Computed values

Task: estimate the PBEsol+DMFT result for Ca3Cu2O5 in #71.
Answer: largest lasting moment of a d shell in the paramagnet 0.508 μB, largest instantaneous moment of a d shell 0.857 μB and mass enhancement of the quasiparticles 4.799

Task: estimate the PBEsol+DMFT result for a Ru atom occupying a Ge lattice site in L12 Fe3Ge (1 in 8).
Answer: largest lasting moment of a d shell in the paramagnet 1.765 μB and largest instantaneous moment of a d shell 2.314 μB

Task: estimate the PBEsol+DMFT result for a Pb atom occupying a Ti lattice site in MAX-phase Ti2GaN (1 in 16).
Answer: largest lasting moment of a d shell in the paramagnet 0.125 μB and largest instantaneous moment of a d shell 1.562 μB

Q: What does PBEsol+DMFT give for a neutral Pd antisite on the Te site in PdCr2Te4 in #141 (28-atom cell)?
A: The largest lasting moment of a d shell in the paramagnet is 3.498 μB and the largest instantaneous moment of a d shell is 3.702 μB.